Relaxed structures from a DFT study of Ca on Ga's site at the threading edge (a-type) dislocation in GaN (P63mc)

They can include metastable forms and reference structures, such as a clean host or a free molecule. Learned potentials proposed many of the starting structures, and made any amorphous part.

The defect in the dipole's cell (CaGa339N340, charge +1), relaxed in r2SCAN:
680
Lattice="27.1075 0 -0.0001 1.6682 27.6389 -0.0003 0 0 10.3674" pbc="T T T"
Ga 22.821 0.214 0.002
Ga 16.055 0.331 0.001
Ga 26.225 0.366 0
Ga 2.525 0.547 0.001
Ga 12.663 0.521 0
Ga 5.919 0.696 0.001
Ga 9.277 0.69 0
Ga 0.729 3.096 -0.001
Ga 4.146 3.289 0
Ga 7.606 3.456 0.002
Ga 27.41 8.522 -0.001
Ga 3.335 8.735 0
Ga 22.707 11.147 -0.001
Ga 19.634 11.169 -0.001
Ga 25.768 11.242 0
Ga 21.175 13.904 0
Ga 18.15 14.032 -0.001
Ga 24.224 13.952 0.001
Ga 22.71 16.609 0.003
Ga 19.673 16.702 0.001
Ga 4.56 17.342 -0.001
Ga 7.637 17.41 -0.001
Ga 10.715 17.373 -0.001
Ga 2.945 20.056 -0.001
Ga 12.316 20.106 -0.001
Ga 6.063 20.154 -0.001
Ga 9.197 20.17 -0.001
Ga 22.782 25.102 0.003
Ga 26.287 25.27 0.001
Ga 2.586 25.455 -0.001
Ga 5.939 25.592 -0.001
Ga 9.253 25.633 -0.001
Ga 21.221 19.082 0.163
N 18.029 8.437 1.947
N 21.159 8.378 1.947
N 24.298 8.409 1.947
N 27.414 8.533 1.946
N 14.934 8.58 1.946
N 3.343 8.751 1.939
N 11.917 8.795 1.937
N 6.162 9.158 1.895
N 9.108 9.186 1.892
N 19.64 11.19 1.94
N 22.705 11.165 1.939
N 16.605 11.329 1.941
N 25.759 11.262 1.94
N 1.656 11.473 1.939
N 13.613 11.538 1.939
N 4.586 11.785 1.926
N 10.682 11.821 1.925
N 7.631 11.926 1.922
N 21.181 13.938 1.931
N 24.207 13.985 1.933
N 18.174 14.073 1.936
N 27.196 14.198 1.935
N 15.194 14.293 1.938
N 3.054 14.471 1.935
N 12.219 14.521 1.935
N 6.094 14.632 1.933
N 9.175 14.647 1.933
N 22.69 16.691 1.922
N 19.717 16.798 1.929
N 25.652 16.901 1.928
N 16.76 17.046 1.938
N 1.511 17.184 1.938
N 13.767 17.252 1.938
N 4.551 17.352 1.939
N 7.635 17.416 1.939
N 10.721 17.382 1.939
N 21.263 19.563 1.915
N 24.08 19.564 1.902
N 18.39 19.788 1.944
N 27 19.89 1.938
N 15.388 19.978 1.937
N 2.951 20.062 1.941
N 12.315 20.11 1.943
N 6.065 20.154 1.943
N 9.197 20.171 1.944
N 20.488 22.473 1.925
N 24.977 22.493 1.937
N 28.245 22.699 1.946
N 19.452 0.15 1.966
N 22.81 0.164 1.972
N 16.055 0.301 1.967
N 26.222 0.328 1.964
N 2.523 0.515 1.963
N 12.661 0.498 1.965
N 5.917 0.678 1.969
N 9.275 0.674 1.969
N 17.819 2.92 1.963
N 21.134 2.873 1.961
N 24.459 2.922 1.963
N 0.729 3.066 1.963
N 14.459 3.067 1.964
N 4.146 3.26 1.968
N 11.056 3.268 1.968
N 7.604 3.454 1.982
N 19.518 5.624 1.956
N 22.773 5.617 1.956
N 16.253 5.709 1.959
N 26.051 5.69 1.959
N 2.273 5.847 1.964
N 12.939 5.875 1.964
N 5.692 6.119 1.977
N 9.527 6.15 1.976
N 17.317 22.608 1.956
N 4.379 22.834 1.95
N 14.071 22.784 1.953
N 7.614 22.9 1.952
N 10.842 22.883 1.952
N 22.8 24.997 1.994
N 19.316 25.165 1.974
N 26.291 25.229 1.966
N 2.587 25.425 1.959
N 15.909 25.376 1.959
N 12.561 25.547 1.96
N 5.938 25.57 1.959
N 9.251 25.616 1.96
Ga 19.469 2.005 2.59
Ga 22.8 2.017 2.593
Ga 16.109 2.14 2.591
Ga 26.175 2.163 2.593
Ga 2.473 2.347 2.596
Ga 12.721 2.334 2.595
Ga 5.902 2.529 2.599
Ga 9.303 2.527 2.599
Ga 21.142 4.715 2.591
Ga 17.867 4.762 2.591
Ga 24.424 4.762 2.591
Ga 0.64 4.895 2.593
Ga 14.559 4.9 2.592
Ga 4.033 5.086 2.6
Ga 11.178 5.099 2.599
Ga 7.6 5.307 2.637
Ga 16.434 7.546 2.592
Ga 19.576 7.462 2.592
Ga 22.737 7.455 2.592
Ga 25.895 7.525 2.593
Ga 1.909 7.664 2.594
Ga 13.337 7.693 2.593
Ga 4.933 7.869 2.594
Ga 10.334 7.896 2.591
Ga 21.165 10.21 2.592
Ga 24.259 10.241 2.592
Ga 18.083 10.273 2.592
Ga 15.042 10.421 2.592
Ga 27.325 10.368 2.593
Ga 3.225 10.588 2.591
Ga 12.05 10.635 2.59
Ga 6.142 10.951 2.594
Ga 9.135 10.975 2.592
Ga 19.641 13.014 2.59
Ga 22.705 12.986 2.59
Ga 25.759 13.088 2.59
Ga 16.62 13.167 2.59
Ga 1.651 13.311 2.589
Ga 13.637 13.383 2.588
Ga 4.615 13.599 2.592
Ga 10.668 13.635 2.592
Ga 7.639 13.727 2.593
Ga 21.173 15.747 2.587
Ga 24.226 15.796 2.589
Ga 18.165 15.904 2.587
Ga 27.216 16.027 2.588
Ga 15.201 16.139 2.588
Ga 3.079 16.299 2.591
Ga 12.211 16.35 2.59
Ga 6.11 16.451 2.592
Ga 9.172 16.467 2.591
Ga 22.658 18.495 2.586
Ga 19.757 18.64 2.585
Ga 25.639 18.709 2.588
Ga 16.828 18.894 2.587
Ga 1.478 19.018 2.59
Ga 13.817 19.09 2.587
Ga 4.534 19.181 2.59
Ga 7.636 19.245 2.59
Ga 10.742 19.213 2.59
Ga 18.886 21.594 2.558
Ga 26.724 21.707 2.588
Ga 15.644 21.803 2.572
Ga 2.803 21.887 2.585
Ga 12.431 21.942 2.585
Ga 6.015 21.985 2.587
Ga 9.225 22.003 2.587
Ga 20.978 24.189 2.62
Ga 24.619 24.308 2.595
Ga 17.548 24.43 2.573
Ga 28.05 24.521 2.588
Ga 14.195 24.615 2.584
Ga 4.298 24.665 2.588
Ga 7.605 24.735 2.588
Ga 10.891 24.719 2.588
Ga 22.793 26.89 2.593
Ga 19.386 27.014 2.58
Ga 26.221 27.067 2.592
Ga 15.984 27.208 2.589
Ga 2.527 27.255 2.592
Ga 5.918 27.409 2.592
Ga 12.604 27.388 2.591
Ga 9.263 27.459 2.592
Ga 7.643 8.426 2.718
Ga 23.812 21.23 2.724
N 21.144 4.733 4.549
N 17.868 4.782 4.549
N 24.425 4.783 4.549
N 16.438 7.545 4.537
N 19.578 7.465 4.539
N 22.738 7.459 4.539
N 25.893 7.527 4.538
N 1.902 7.66 4.533
N 13.347 7.685 4.532
N 4.917 7.854 4.524
N 10.355 7.877 4.522
N 7.648 8.144 4.514
N 21.165 10.203 4.534
N 24.265 10.233 4.533
N 18.076 10.261 4.533
N 15.033 10.402 4.533
N 27.336 10.353 4.533
N 3.241 10.569 4.53
N 12.038 10.614 4.529
N 6.161 10.906 4.511
N 9.121 10.931 4.508
N 19.633 12.997 4.527
N 22.711 12.972 4.527
N 16.604 13.143 4.529
N 25.777 13.069 4.528
N 1.673 13.289 4.529
N 13.62 13.358 4.53
N 4.635 13.572 4.524
N 10.652 13.607 4.523
N 7.641 13.702 4.52
N 21.173 15.721 4.518
N 24.248 15.771 4.518
N 18.149 15.874 4.522
N 27.23 16.009 4.526
N 15.19 16.115 4.53
N 3.093 16.277 4.529
N 12.199 16.327 4.529
N 6.116 16.433 4.528
N 9.168 16.449 4.528
N 22.696 18.43 4.495
N 19.744 18.572 4.505
N 25.62 18.707 4.519
N 16.839 18.872 4.529
N 1.473 19.001 4.533
N 13.817 19.071 4.534
N 4.534 19.169 4.535
N 7.636 19.235 4.535
N 10.741 19.2 4.535
N 23.546 21.319 4.547
N 26.676 21.707 4.546
N 15.651 21.798 4.539
N 2.791 21.889 4.543
N 12.434 21.941 4.543
N 6.012 21.989 4.543
N 9.224 22.005 4.543
N 17.547 24.461 4.548
N 10.89 24.734 4.55
N 7.604 24.751 4.55
N 19.382 27.064 4.549
N 19.468 2.033 4.556
N 22.803 2.044 4.556
N 16.105 2.178 4.554
N 26.179 2.197 4.554
N 2.476 2.384 4.558
N 12.716 2.37 4.559
N 5.905 2.557 4.568
N 9.3 2.554 4.568
N 0.64 4.923 4.551
N 14.561 4.926 4.551
N 4.035 5.121 4.562
N 11.177 5.131 4.562
N 7.604 5.325 4.596
N 18.91 21.583 4.561
N 20.991 24.23 4.601
N 24.622 24.324 4.563
N 28.046 24.539 4.553
N 14.193 24.634 4.55
N 4.296 24.684 4.55
N 22.794 26.915 4.566
N 26.224 27.1 4.557
N 15.98 27.245 4.555
N 2.529 27.289 4.554
N 5.92 27.438 4.557
N 12.599 27.415 4.557
N 9.262 27.483 4.557
Ga 19.448 0.181 5.188
Ga 22.809 0.193 5.183
Ga 16.049 0.34 5.185
Ga 26.222 0.363 5.184
Ga 2.524 0.547 5.184
Ga 12.66 0.526 5.184
Ga 5.919 0.696 5.184
Ga 9.277 0.691 5.184
Ga 17.819 2.942 5.182
Ga 21.134 2.892 5.182
Ga 24.459 2.946 5.182
Ga 0.727 3.095 5.183
Ga 14.46 3.094 5.182
Ga 4.146 3.289 5.184
Ga 11.058 3.295 5.182
Ga 7.605 3.457 5.185
Ga 19.52 5.631 5.18
Ga 22.771 5.626 5.18
Ga 16.259 5.716 5.178
Ga 26.045 5.701 5.179
Ga 2.264 5.856 5.177
Ga 12.948 5.88 5.175
Ga 5.695 6.129 5.175
Ga 9.524 6.161 5.173
Ga 18.031 8.429 5.181
Ga 21.159 8.373 5.181
Ga 24.296 8.403 5.182
Ga 27.409 8.521 5.183
Ga 14.941 8.565 5.182
Ga 3.335 8.735 5.184
Ga 11.929 8.778 5.182
Ga 6.193 9.113 5.171
Ga 9.084 9.142 5.168
Ga 19.635 11.174 5.183
Ga 22.707 11.15 5.183
Ga 25.767 11.244 5.183
Ga 16.598 11.31 5.182
Ga 1.665 11.455 5.182
Ga 13.608 11.52 5.18
Ga 4.606 11.763 5.18
Ga 10.668 11.8 5.179
Ga 7.634 11.91 5.18
Ga 21.176 13.914 5.183
Ga 18.158 14.049 5.181
Ga 24.22 13.96 5.183
Ga 27.213 14.179 5.181
Ga 15.18 14.275 5.18
Ga 3.074 14.452 5.181
Ga 12.206 14.504 5.181
Ga 6.104 14.62 5.182
Ga 9.172 14.636 5.182
Ga 22.701 16.639 5.183
Ga 19.698 16.746 5.184
Ga 25.665 16.891 5.18
Ga 16.75 17.032 5.181
Ga 1.526 17.165 5.181
Ga 13.759 17.236 5.182
Ga 4.561 17.341 5.183
Ga 7.639 17.41 5.183
Ga 10.718 17.373 5.183
Ga 24.048 19.588 5.175
Ga 18.415 19.771 5.191
Ga 26.989 19.877 5.18
Ga 15.402 19.967 5.186
Ga 2.949 20.055 5.183
Ga 12.322 20.104 5.183
Ga 6.066 20.154 5.183
Ga 9.2 20.17 5.183
Ga 24.923 22.493 5.174
Ga 17.314 22.628 5.184
Ga 28.229 22.708 5.177
Ga 4.376 22.846 5.181
Ga 14.082 22.792 5.181
Ga 7.616 22.91 5.182
Ga 10.848 22.891 5.181
Ga 22.807 25.041 5.201
Ga 19.277 25.243 5.192
Ga 26.289 25.265 5.186
Ga 15.908 25.404 5.185
Ga 2.587 25.455 5.183
Ga 5.94 25.592 5.182
Ga 9.254 25.632 5.183
Ga 12.564 25.565 5.182
Ga 21.26 19.253 5.341
Ga 20.413 22.553 5.391
N 16.045 0.319 7.147
N 26.222 0.329 7.147
N 2.523 0.515 7.147
N 12.658 0.501 7.148
N 17.818 2.923 7.146
N 21.135 2.875 7.145
N 24.46 2.924 7.145
N 0.729 3.066 7.146
N 14.455 3.074 7.146
N 19.518 5.625 7.14
N 22.773 5.617 7.14
N 16.252 5.711 7.142
N 26.052 5.691 7.142
N 2.274 5.847 7.147
N 12.937 5.877 7.147
N 18.028 8.437 7.131
N 21.159 8.378 7.131
N 24.299 8.409 7.131
N 27.415 8.532 7.129
N 14.933 8.58 7.129
N 3.343 8.751 7.123
N 11.916 8.796 7.12
N 6.161 9.158 7.079
N 9.108 9.187 7.075
N 19.64 11.188 7.123
N 22.705 11.162 7.123
N 16.604 11.327 7.124
N 25.76 11.259 7.123
N 1.656 11.473 7.122
N 13.612 11.538 7.122
N 4.587 11.785 7.11
N 10.682 11.821 7.109
N 7.631 11.926 7.106
N 21.18 13.933 7.115
N 24.209 13.978 7.115
N 18.172 14.068 7.117
N 27.196 14.197 7.12
N 15.193 14.293 7.121
N 3.054 14.471 7.119
N 12.219 14.521 7.118
N 6.094 14.632 7.117
N 9.175 14.647 7.117
N 22.694 16.671 7.102
N 19.712 16.783 7.109
N 25.653 16.901 7.114
N 16.758 17.045 7.12
N 1.512 17.184 7.122
N 13.766 17.252 7.122
N 4.552 17.352 7.122
N 7.635 17.417 7.123
N 10.721 17.382 7.123
N 21.267 19.53 7.14
N 24.079 19.553 7.094
N 18.389 19.778 7.107
N 26.999 19.889 7.121
N 15.388 19.98 7.125
N 2.951 20.062 7.125
N 12.314 20.111 7.126
N 6.065 20.155 7.127
N 9.197 20.171 7.128
N 24.976 22.495 7.132
N 17.294 22.619 7.127
N 28.243 22.698 7.131
N 4.378 22.834 7.134
N 14.066 22.786 7.133
N 7.613 22.9 7.135
N 10.84 22.884 7.135
N 19.274 25.222 7.143
N 2.587 25.425 7.143
N 15.902 25.382 7.146
N 12.559 25.549 7.144
N 5.938 25.571 7.143
N 9.25 25.617 7.144
N 19.448 0.155 7.156
N 22.813 0.169 7.15
N 5.917 0.678 7.152
N 9.273 0.675 7.153
N 4.146 3.26 7.152
N 11.055 3.27 7.152
N 7.603 3.454 7.166
N 5.692 6.119 7.16
N 9.527 6.151 7.159
N 20.523 22.473 7.244
N 22.816 25.015 7.158
N 26.292 25.23 7.15
Ga 19.469 2.011 7.776
Ga 22.802 2.021 7.776
Ga 16.104 2.151 7.778
Ga 26.176 2.164 7.777
Ga 2.473 2.347 7.779
Ga 12.719 2.337 7.779
Ga 5.902 2.529 7.783
Ga 9.302 2.527 7.783
Ga 21.143 4.717 7.775
Ga 17.867 4.764 7.775
Ga 24.425 4.763 7.775
Ga 0.641 4.895 7.777
Ga 14.557 4.904 7.776
Ga 4.033 5.086 7.784
Ga 11.177 5.1 7.782
Ga 7.599 5.308 7.821
Ga 16.433 7.546 7.776
Ga 19.576 7.463 7.775
Ga 22.738 7.455 7.775
Ga 25.896 7.525 7.776
Ga 1.909 7.663 7.778
Ga 13.336 7.694 7.776
Ga 4.933 7.869 7.778
Ga 10.334 7.896 7.775
Ga 21.165 10.209 7.775
Ga 24.259 10.24 7.776
Ga 18.082 10.272 7.775
Ga 15.041 10.42 7.775
Ga 27.326 10.367 7.776
Ga 3.225 10.588 7.775
Ga 12.049 10.636 7.774
Ga 6.142 10.951 7.777
Ga 9.135 10.975 7.776
Ga 19.64 13.012 7.773
Ga 22.706 12.983 7.773
Ga 25.761 13.085 7.774
Ga 16.618 13.164 7.772
Ga 1.652 13.311 7.773
Ga 13.636 13.383 7.772
Ga 4.615 13.599 7.776
Ga 10.667 13.635 7.776
Ga 7.639 13.727 7.776
Ga 21.172 15.741 7.768
Ga 24.231 15.787 7.769
Ga 18.161 15.897 7.765
Ga 27.218 16.027 7.772
Ga 15.199 16.138 7.771
Ga 3.079 16.299 7.774
Ga 12.21 16.351 7.774
Ga 6.11 16.451 7.775
Ga 9.172 16.467 7.775
Ga 22.661 18.466 7.762
Ga 19.753 18.62 7.758
Ga 25.64 18.71 7.776
Ga 16.828 18.891 7.775
Ga 1.477 19.018 7.773
Ga 13.815 19.09 7.773
Ga 4.534 19.181 7.774
Ga 7.636 19.245 7.774
Ga 10.742 19.213 7.773
Ga 18.837 21.578 7.79
Ga 26.718 21.705 7.77
Ga 15.634 21.807 7.775
Ga 2.801 21.887 7.769
Ga 12.428 21.942 7.77
Ga 6.014 21.985 7.771
Ga 9.223 22.003 7.771
Ga 20.959 24.286 7.79
Ga 24.619 24.314 7.784
Ga 17.543 24.437 7.776
Ga 28.05 24.52 7.772
Ga 14.191 24.616 7.771
Ga 4.298 24.665 7.772
Ga 7.604 24.735 7.772
Ga 10.889 24.719 7.772
Ga 22.799 26.902 7.781
Ga 19.369 27.04 7.789
Ga 26.222 27.069 7.775
Ga 15.981 27.214 7.776
Ga 2.527 27.255 7.775
Ga 5.918 27.409 7.775
Ga 12.602 27.389 7.775
Ga 9.263 27.46 7.776
Ga 7.643 8.426 7.901
Ga 23.77 21.236 7.862
N 19.467 2.041 9.74
N 22.813 2.061 9.739
N 16.103 2.178 9.74
N 26.182 2.2 9.737
N 2.477 2.385 9.742
N 12.716 2.368 9.743
N 21.144 4.736 9.733
N 17.867 4.783 9.733
N 24.429 4.789 9.732
N 0.641 4.924 9.735
N 14.56 4.926 9.736
N 4.035 5.121 9.746
N 11.176 5.13 9.746
N 16.437 7.544 9.721
N 19.577 7.465 9.723
N 22.738 7.459 9.723
N 25.895 7.529 9.721
N 1.903 7.661 9.717
N 13.346 7.684 9.716
N 4.918 7.854 9.708
N 10.354 7.876 9.705
N 7.647 8.144 9.697
N 21.165 10.201 9.717
N 24.266 10.232 9.717
N 18.075 10.258 9.717
N 15.03 10.398 9.716
N 27.338 10.352 9.716
N 3.241 10.57 9.714
N 12.036 10.612 9.713
N 6.16 10.906 9.694
N 9.12 10.93 9.692
N 19.631 12.991 9.711
N 22.713 12.968 9.711
N 16.597 13.133 9.712
N 25.781 13.066 9.711
N 1.672 13.291 9.713
N 13.614 13.353 9.714
N 4.634 13.572 9.707
N 10.65 13.606 9.707
N 7.64 13.702 9.703
N 21.171 15.71 9.703
N 18.128 15.849 9.702
N 24.256 15.759 9.7
N 27.228 16.014 9.711
N 15.176 16.101 9.713
N 3.091 16.278 9.713
N 12.194 16.326 9.713
N 6.115 16.433 9.712
N 9.165 16.448 9.712
N 22.705 18.4 9.675
N 19.693 18.519 9.681
N 25.604 18.72 9.706
N 16.805 18.836 9.714
N 1.467 19.003 9.717
N 13.805 19.068 9.718
N 4.531 19.17 9.718
N 7.633 19.235 9.719
N 10.736 19.2 9.719
N 23.494 21.343 9.709
N 18.775 21.484 9.704
N 26.662 21.707 9.729
N 15.627 21.803 9.733
N 2.785 21.889 9.727
N 12.425 21.943 9.728
N 6.009 21.989 9.727
N 9.22 22.006 9.727
N 17.569 24.45 9.743
N 21.06 24.427 9.71
N 28.045 24.54 9.737
N 14.195 24.635 9.736
N 4.295 24.684 9.734
N 10.889 24.735 9.734
N 7.604 24.751 9.734
N 26.229 27.107 9.74
N 15.981 27.241 9.74
N 2.53 27.29 9.738
N 5.92 27.438 9.74
N 12.599 27.415 9.741
N 9.262 27.483 9.741
N 5.905 2.557 9.752
N 9.299 2.554 9.752
N 7.604 5.325 9.78
N 24.618 24.337 9.752
N 22.827 26.974 9.751
N 19.373 27.065 9.752
Ca 21.073 22.13 10.007
Ga 24.918 22.501 10.346
Ga 19.446 0.183 10.36
Ga 17.817 2.942 10.365
Ga 21.135 2.894 10.364
Ga 24.464 2.954 10.366
Ga 14.461 3.092 10.366
Ga 11.058 3.293 10.366
Ga 19.52 5.631 10.363
Ga 22.772 5.627 10.363
Ga 16.258 5.716 10.362
Ga 26.047 5.703 10.363
Ga 2.266 5.856 10.361
Ga 12.948 5.879 10.359
Ga 5.695 6.129 10.359
Ga 9.524 6.16 10.357
Ga 18.03 8.427 10.365
Ga 21.159 8.371 10.365
Ga 24.297 8.402 10.366
Ga 14.939 8.563 10.366
Ga 11.928 8.777 10.366
Ga 6.193 9.113 10.355
Ga 9.083 9.142 10.352
Ga 16.595 11.304 10.366
Ga 1.665 11.456 10.365
Ga 13.605 11.517 10.364
Ga 4.606 11.763 10.364
Ga 10.668 11.8 10.363
Ga 7.634 11.91 10.364
Ga 27.212 14.181 10.364
Ga 15.174 14.267 10.363
Ga 3.074 14.452 10.365
Ga 12.204 14.502 10.365
Ga 6.104 14.621 10.366
Ga 9.17 14.636 10.366
Ga 25.661 16.897 10.362
Ga 16.734 17.016 10.365
Ga 1.525 17.167 10.366
Ga 13.754 17.235 10.365
Ga 24.023 19.6 10.352
Ga 18.374 19.757 10.366
Ga 26.983 19.879 10.366
Ga 15.393 19.968 10.361
Ga 17.36 22.593 10.354
Ga 28.222 22.709 10.359
Ga 4.373 22.846 10.364
Ga 14.077 22.792 10.364
Ga 7.613 22.91 10.365
Ga 10.844 22.892 10.365
Ga 19.362 25.184 10.364
Ga 15.928 25.391 10.362
Ga 12.567 25.565 10.365
